compound & space group & functional & logarithmic derivative of the magnetic moment with respect to volume & hydrostatic bulk modulus [GPa] \\
\hline
CaY$_{3}$Mg$_{4}$ & P4/mmm, tetragonal & r²SCAN & -0.19 & 39.6 \\